Calculated properties

| Crystal | Space group | System | Functional | Remark | Result |
|---|---|---|---|---|---|
| ScSbSeTe<sub>2</sub> | C2/m | 2D sheet, layer count 1 | r2SCAN+D3(BJ) | - | hole effective mass (harmonic mean over directions) 0.460 m₀ |
| (100)-oriented Cs<sub>2</sub>NiCl<sub>5</sub> surface | I4mm | 7.2 Å thick | DFT-r2SCAN | - | electron affinity χ 5.64 eV |
| RbGeSbBr6 | P312 | neutral Rb interstitial, 27-atom cell, from the pure elements | DFT-HSE06 | doubtful: the cell's symmetry or starting geometry may have kept it from a lower structure | E<sub>form</sub> -1.12 eV |
| In<sub>2</sub>SiS<sub>2</sub>Se | P-1 | - | rVV10 | - | formation enthalpy -0.55 eV atom⁻¹ |
| Ni<sub>5</sub>Al | P-62m | - | DFT-HSE06 | - | net magnetic moment μ 0.53 μ_B/atom |
| (001)-oriented ZnAs<sub>2</sub> surface | P4<sub>3</sub>2<sub>1</sub>2 | 9.7 Å thick | PBEsol+U | - | electron affinity χ 3.65 eV |
| Ca<sub>2</sub>Rh<sub>2</sub>In<sub>7</sub>Sn | Pmm2 | middle one of the dopant pairs | HSE12s | doubtful: it includes the strain energy of another functional's geometry | pair interaction energy (negative = attractive) 0.168 eV |
| Rb<sub>6</sub>Ag<sub>3</sub>Cr<sub>3</sub>Se<sub>2</sub>Cl<sub>16</sub> | P1 | near configuration | DFT-PBEsol | - | computed width of the largest electronic gap close to E<sub>F</sub> 0.369 eV; computed HOMO-LUMO gap 0.369 eV |
| Sr2MgSb2 | Cmc21 | (100) surface, 9.5 Å film | DFT-r2SCAN | - | electron affinity χ 2.85 eV |
| Sn2GeSi | P-3m1 | neutral Ge vacancy, 32-atom cell | DFT-r2SCAN | - | electronic density of states near the Fermi level (within about 0.4 eV) 0.259 states/eV per atom |
| SrRuPb2O6 | P21/c | (001) surface, 16.6 Å film | DFT-HSE06 | - | net magnetic moment μ 0.20 μ_B/atom |
| FePtNi5 | R3m | - | vdW-DF2 | - | electronic density of states near the Fermi level (within about 0.4 eV) 1.259 states/eV per atom; degree of spin polarisation around E<sub>F</sub> -61.18 %; maximum local spin moment 2.602 μ_B |